Simulation summary

When Te2SeO7 (space group No. 31) is calculated with r2SCAN+rVV10, the formation energy is -0.94 eV per atom.